Computed values

bare (110)-oriented tantalum surface, I atom (bonded to 4 Ta of the surface; one of 2 alike) of reacted SiH2I2 (split into SiH (on Ta), H (on Ta) and 2 × I (on Ta)), coverage 0.81 × 10¹⁴ cm⁻²
functional: r2SCAN on r2SCAN+rVV10 geometries
remark: other products may be lower
Bader charge of I (ground state): -0.56 e
Bader charge of I (with the core hole, counting its charge): -0.15 e
adsorbate's gain of Bader electrons with the core hole (which overstates the charge transfer): 0.63